Simulation summary

r2SCAN+rVV10//rev-vdW-DF2 gives CH₂C(ads) on Mo₃Si(110) with Si termination (remark: the same calculation in rev-vdW-DF2 missed its lab check) a formation energy (against CH4(g) and H2(g)) of 2.50 eV. DFT-r2SCAN predicts that Cl on O's site in amorphous In-Ga-Zn oxide (In:Ga:Zn = 2:2:1) (at an O site originally bonded to In at 2.12 Å, Zn at 2.13 Å, In at 2.19 Å, In at 2.25 Å, Fermi level at the conduction band minimum, against ½Cl2 and ½O2) (remark: a learned potential made the glass; not checked against measurements; one site in one model) has a formation energy (charge +1) of 1.10 eV. rev-vdW-DF2 gives Mo(CH3C(O)CHC(CH2)O)(acac) adsorbed on Mo(321) (acac: acetylacetonate) (remark: this method missed its lab check) a formation energy (against Mo(s), CH4(g), H2O(g) and H2(g)) of 5.06 eV. DFT-r2SCAN gives a single water molecule incorporated molecularly or as two hydroxyl groups in amorphous indium gallium zinc oxide (In:Ga:Zn = 1:3:2) (at a site beside a void where it rests at charge 0 as two hydroxyls, with O bonded to Zn at 2.09 Å, In at 2.27 Å, In at 2.31 Å, and O bonded to Ga at 2.00 Å, Ga at 2.05 Å, Fermi level at the conduction band minimum, against water vapour) (remark: a learned potential made the glass; not checked against measurements, and a related check on crystals missed; without dispersion; one site in one model) a formation energy (charge 0) of -0.89 eV. HSE06+D3(BJ) gives a single nitrogen vacancy close to the hBN/1L MoS₂ heterointerface (5.1 Å into the h-BN from interface 2, at a site bonded to 3 B, Fermi level at the VBM of monolayer MoS2, against N2 molecules) (remark: one site in one model; not converged with the cell's size; not checked against measurements) a formation energy (charge +1) of 5.42 eV. RPBE//rev-vdW-DF2 gives c-[C(CHC)CCCHCH] adsorbed on RuAl(100) with Al termination (remark: the same calculation in rev-vdW-DF2 missed its lab check) a formation energy (against CH4(g) and H2(g)) of 11.28 eV. rev-vdW-DF2 predicts that the BH adsorbate on W(110) (remark: this method missed its lab check) has a formation energy (against BH3(g) and H2(g)) of -1.94 eV. rev-vdW-DF2 predicts that the CH₂CC(O)CCHCHC adsorbate on Ir(111) (remark: this method missed its lab check) has a formation energy (against CH4(g), H2O(g) and H2(g)) of 7.35 eV.